Computed values

PBE predicts that rhombohedral ordered Sc0.5In0.5N (R-3m) has an a-axis lattice constant of 3.283 angstrom, a lattice parameter c of 15.75 angstrom, a density ρ of 6.366 g/cm3, an average nearest-neighbour interatomic distance of 2.286 angstrom, a shortest In nearest-neighbour distance of 2.347 angstrom and a longest In–neighbour distance in the first coordination sphere of 2.347 angstrom.